Task: estimate the scalar-relativistic r²SCAN result for the Zn–La pair (neutral atoms, isolated) (unrestricted formalism, lowest electronic state obtained).
Answer: difference between the numbers of majority- and minority-spin electrons at 0.3 Å 1, difference between the numbers of majority- and minority-spin electrons at 0.35 Å 1, difference between the numbers of majority- and minority-spin electrons at 0.4 Å 1, difference between the numbers of majority- and minority-spin electrons at 0.45 Å 3, difference between the numbers of majority- and minority-spin electrons at 0.5 Å 3 and difference between the numbers of majority- and minority-spin electrons at 0.6 Å 5

Q: What does scalar-relativistic r²SCAN give for the F–Fe pair (neutral atoms, isolated) (unrestricted formalism, lowest electronic state obtained)?
A: The difference between the numbers of majority- and minority-spin electrons at 0.4 Å is 3, the difference between the numbers of majority- and minority-spin electrons at 0.45 Å is 3, the difference between the numbers of majority- and minority-spin electrons at 0.5 Å is 3, the difference between the numbers of majority- and minority-spin electrons at 0.6 Å is 3, the difference between the numbers of majority- and minority-spin electrons at 0.7 Å is 3 and the difference between the numbers of majority- and minority-spin electrons at 0.8 Å is 3.

Q: What does scalar-relativistic PBE0 give for an isolated pair of neutral C and Lu atoms (lowest electronic state found, spin-unrestricted) (remark: unlike r2SCAN's)?
A: The difference between the numbers of majority- and minority-spin electrons at 0.25 Å is 3.

Q: What does scalar-relativistic r²SCAN give for an isolated pair of neutral C and Mo atoms (lowest electronic state found, spin-unrestricted)?
A: The difference between the numbers of majority- and minority-spin electrons at 0.4 Å is 0.00, the difference between the numbers of majority- and minority-spin electrons at 0.45 Å is 0.00, the difference between the numbers of majority- and minority-spin electrons at 0.5 Å is 0.00, the difference between the numbers of majority- and minority-spin electrons at 0.6 Å is 0.00, the difference between the numbers of majority- and minority-spin electrons at 0.7 Å is 2 and the difference between the numbers of majority- and minority-spin electrons at 0.8 Å is 2.

Q: What does scalar-relativistic Hartree-Fock give for an isolated pair of neutral Mg and Re atoms (lowest electronic state found, spin-unrestricted) (remark: unlike r2SCAN's)?
A: The difference between the numbers of majority- and minority-spin electrons at 2.4 Å is 7 and the difference between the numbers of majority- and minority-spin electrons at 2.6 Å is 7.

Q: What does scalar-relativistic MP2 give for the He–La pair (neutral atoms, isolated) (unrestricted formalism, lowest electronic state obtained) (remark: unlike r2SCAN's)?
A: The difference between the numbers of majority- and minority-spin electrons at 2.8 Å is 1, the difference between the numbers of majority- and minority-spin electrons at 3 Å is 1 and the difference between the numbers of majority- and minority-spin electrons at 3.25 Å is 1.

Q: What does scalar-relativistic ωB97M-V give for the Ca–Sc pair (neutral atoms, isolated) (unrestricted formalism, lowest electronic state obtained) (remark: unlike r2SCAN's)?
A: The difference between the numbers of majority- and minority-spin electrons at 0.3 Å is 1, the difference between the numbers of majority- and minority-spin electrons at 1.8 Å is 1, the difference between the numbers of majority- and minority-spin electrons at 2 Å is 1, the difference between the numbers of majority- and minority-spin electrons at 2.6 Å is 3 and the difference between the numbers of majority- and minority-spin electrons at 2.8 Å is 3.

Q: What does scalar-relativistic Hartree-Fock give for the F–Cr pair (neutral atoms, isolated) (unrestricted formalism, lowest electronic state obtained) (remark: unlike r2SCAN's)?
A: The difference between the numbers of majority- and minority-spin electrons at 0.2 Å is 3, the difference between the numbers of majority- and minority-spin electrons at 0.35 Å is 3, the difference between the numbers of majority- and minority-spin electrons at 0.4 Å is 3, the difference between the numbers of majority- and minority-spin electrons at 0.45 Å is 3, the difference between the numbers of majority- and minority-spin electrons at 0.7 Å is 3 and the difference between the numbers of majority- and minority-spin electrons at 0.8 Å is 3.

Q: What does scalar-relativistic r²SCAN give for the Sc–Nb pair (neutral atoms, isolated) (unrestricted formalism, lowest electronic state obtained) (remark: spin-contaminated, so the true ground state's may differ)?
A: The difference between the numbers of majority- and minority-spin electrons at 0.25 Å is 2, the difference between the numbers of majority- and minority-spin electrons at 1.2 Å is 0.00, the difference between the numbers of majority- and minority-spin electrons at 1.3 Å is 0.00, the difference between the numbers of majority- and minority-spin electrons at 1.4 Å is 0.00, the difference between the numbers of majority- and minority-spin electrons at 1.5 Å is 0.00 and the difference between the numbers of majority- and minority-spin electrons at 1.6 Å is 0.00.

Task: estimate the scalar-relativistic r²SCAN result for the Be–B pair (neutral atoms, isolated) (unrestricted formalism, lowest electronic state obtained).
Answer: difference between the numbers of majority- and minority-spin electrons at 0.05 Å 1, difference between the numbers of majority- and minority-spin electrons at 0.07 Å 1, difference between the numbers of majority- and minority-spin electrons at 0.1 Å 1, difference between the numbers of majority- and minority-spin electrons at 0.125 Å 1, difference between the numbers of majority- and minority-spin electrons at 0.15 Å 1 and difference between the numbers of majority- and minority-spin electrons at 0.2 Å 1

Task: estimate the scalar-relativistic r²SCAN result for the P–Zn pair (neutral atoms, isolated) (unrestricted formalism, lowest electronic state obtained).
Answer: difference between the numbers of majority- and minority-spin electrons at 0.5 Å 1, difference between the numbers of majority- and minority-spin electrons at 0.6 Å 1, difference between the numbers of majority- and minority-spin electrons at 0.7 Å 1, difference between the numbers of majority- and minority-spin electrons at 0.8 Å 1, difference between the numbers of majority- and minority-spin electrons at 0.9 Å 1 and difference between the numbers of majority- and minority-spin electrons at 1 Å 1

Q: What does scalar-relativistic PBE0 give for the P–Lu pair (neutral atoms, isolated) (unrestricted formalism, lowest electronic state obtained) (remark: unlike r2SCAN's)?
A: The difference between the numbers of majority- and minority-spin electrons at 1.2 Å is 0.00.

Q: What does scalar-relativistic r²SCAN give for the Zn–Re pair (neutral atoms, isolated) (unrestricted formalism, lowest electronic state obtained)?
A: The difference between the numbers of majority- and minority-spin electrons at 2.4 Å is 5 and the difference between the numbers of majority- and minority-spin electrons at 2.6 Å is 5.

Task: estimate the scalar-relativistic r²SCAN result for the Ru–Sn pair (neutral atoms, isolated) (unrestricted formalism, lowest electronic state obtained) (remark: spin-contaminated, so the true ground state's may differ).
Answer: difference between the numbers of majority- and minority-spin electrons at 0.4 Å 2 and difference between the numbers of majority- and minority-spin electrons at 1.6 Å 0.00

Task: estimate the scalar-relativistic Hartree-Fock result for the Sc–Se pair (neutral atoms, isolated) (unrestricted formalism, lowest electronic state obtained) (remark: unlike r2SCAN's).
Answer: difference between the numbers of majority- and minority-spin electrons at 0.9 Å 3 and difference between the numbers of majority- and minority-spin electrons at 1.4 Å 1

Task: estimate the scalar-relativistic Hartree-Fock result for the K–Fe pair (neutral atoms, isolated) (unrestricted formalism, lowest electronic state obtained) (remark: unlike r2SCAN's).
Answer: difference between the numbers of majority- and minority-spin electrons at 2.4 Å 5

Q: What does scalar-relativistic ωB97M-V give for the Co–Mo pair (neutral atoms, isolated) (unrestricted formalism, lowest electronic state obtained) (remark: unlike r2SCAN's)?
A: The difference between the numbers of majority- and minority-spin electrons at 0.6 Å is 3 and the difference between the numbers of majority- and minority-spin electrons at 1.5 Å is 1.

Task: estimate the scalar-relativistic r²SCAN result for the H–Sn pair (neutral atoms, isolated) (unrestricted formalism, lowest electronic state obtained).
Answer: difference between the numbers of majority- and minority-spin electrons at 1.2 Å 1, difference between the numbers of majority- and minority-spin electrons at 1.3 Å 1 and difference between the numbers of majority- and minority-spin electrons at 1.4 Å 1

Task: estimate the scalar-relativistic r²SCAN result for the Rb–Re pair (neutral atoms, isolated) (unrestricted formalism, lowest electronic state obtained).
Answer: difference between the numbers of majority- and minority-spin electrons at 0.35 Å 2, difference between the numbers of majority- and minority-spin electrons at 0.4 Å 0.00, difference between the numbers of majority- and minority-spin electrons at 0.45 Å 0.00, difference between the numbers of majority- and minority-spin electrons at 0.5 Å 0.00, difference between the numbers of majority- and minority-spin electrons at 0.6 Å 0.00 and difference between the numbers of majority- and minority-spin electrons at 0.7 Å 0.00

Q: What does scalar-relativistic LDA give for the He–B pair (neutral atoms, isolated) (unrestricted formalism, lowest electronic state obtained) (remark: unlike r2SCAN's)?
A: The difference between the numbers of majority- and minority-spin electrons at 0.3 Å is 1, the difference between the numbers of majority- and minority-spin electrons at 0.35 Å is 1 and the difference between the numbers of majority- and minority-spin electrons at 0.9 Å is 1.

Task: estimate the scalar-relativistic r²SCAN result for the Rh–Sb pair (neutral atoms, isolated) (unrestricted formalism, lowest electronic state obtained).
Answer: difference between the numbers of majority- and minority-spin electrons at 0.35 Å 4, difference between the numbers of majority- and minority-spin electrons at 0.4 Å 4, difference between the numbers of majority- and minority-spin electrons at 0.45 Å 2, difference between the numbers of majority- and minority-spin electrons at 0.7 Å 2, difference between the numbers of majority- and minority-spin electrons at 0.8 Å 2 and difference between the numbers of majority- and minority-spin electrons at 0.9 Å 2

Task: estimate the scalar-relativistic Hartree-Fock result for the Ar–K pair (neutral atoms, isolated) (unrestricted formalism, lowest electronic state obtained) (remark: unlike r2SCAN's).
Answer: difference between the numbers of majority- and minority-spin electrons at 0.25 Å 3, difference between the numbers of majority- and minority-spin electrons at 0.4 Å 3, difference between the numbers of majority- and minority-spin electrons at 0.45 Å 3 and difference between the numbers of majority- and minority-spin electrons at 1 Å 3

Task: estimate the scalar-relativistic r²SCAN result for the Sr–Cd pair (neutral atoms, isolated) (unrestricted formalism, lowest electronic state obtained) (remark: spin-contaminated, so the true ground state's may differ).
Answer: difference between the numbers of majority- and minority-spin electrons at 0.4 Å 0.00

Q: What does scalar-relativistic Hartree-Fock give for an isolated pair of neutral Tc and Pb atoms (lowest electronic state found, spin-unrestricted) (remark: unlike r2SCAN's)?
A: The difference between the numbers of majority- and minority-spin electrons at 1.5 Å is 3 and the difference between the numbers of majority- and minority-spin electrons at 1.8 Å is 5.